{"formula": "MgIrPdGa", "sg": "Pmmm", "case": "193Ir Mössbauer spectrum", "xc": "DFT (r2SCAN)", "Ir Mössbauer ΔEQ [mm/s]": -0.73, "principal component of the electric field gradient at the iridium site [×10²¹ V/m²]": -4.73, "Ir quadrupolar asymmetry parameter ηQ": 0.05}
{"formula": "CaFe4Al8", "sg": "I4/mmm, tetragonal", "xc": "r2SCAN + spin-orbit coupling", "magneto-crystalline anisotropy energy density K_MCA [MJ/m³]": 0.074, "MCA energy [meV per magnetic atom]": 0.022, "magnetic anisotropy field HK [T]": 0.39, "magnetic hardness parameter √(K/(μ₀M_s²))": 0.64, "upper bound on (BH)_max [kJ/m³]": 45}